Computed values

Compound; Space group; Case; Theory; Remark; Result
W2Ca6N6O; No. 148; under 6 GPa pressure; AM05; -; hole effective mass (harmonic mean over directions) 0.808 m₀
KCN; No. 160; under 10 GPa pressure; TPSS; -; hole effective mass (harmonic mean over directions) 3.142 m₀
CaPtO3; Cmcm; -; LDA; doubtful; hole effective mass (harmonic mean over directions) 1.954 m₀
ZnHg2PbTe4; No. 115; -; r2SCAN+rVV10+SOC; doubtful: the gap is so narrow that the bands may be inverted; hole effective mass (harmonic mean over directions) 0.661 m₀
NaO; No. 194; -; PBEsol+D3(BJ); doubtful; hole effective mass (harmonic mean over directions) 1.954 m₀
Cd7MgTe8; No. 121; -; PBEsol; -; hole effective mass (harmonic mean over directions) 0.176 m₀
VLi3SSe3; No. 160; -; MS-B86bl; doubtful; hole effective mass (harmonic mean over directions) 1.841 m₀
LaGeTaO6; P42nm; -; r2SCAN; -; hole effective mass (harmonic mean over directions) 4.227 m₀
CaIn2Te4; I422; -1.5% biaxial strain in the (001) plane; revTPSS; -; hole effective mass (harmonic mean over directions) 0.448 m₀
Sr6N2BiAs; No. 225; -; optB88-vdW; doubtful: the gap is so narrow that the bands may be inverted; hole effective mass (harmonic mean over directions) 0.151 m₀
PtHfS3Te; No. 156; -; r2SCAN+rVV10; -; "hole effective mass (harmonic mean over directions) 1.599 m₀; median optical transition energy 3.127 eV"
C34H20F4O2; No. 2; under 4.5 GPa pressure; PBEsol+D3(BJ); doubtful; hole effective mass (harmonic mean over directions) 1.593 m₀